Calculated properties

r²SCAN+rVV10 predicts that Zn₄Li₇NaGe₄Se₈S₈ (space group P1, No. 1) has a formation energy from the elements of -0.9 eV atom⁻¹.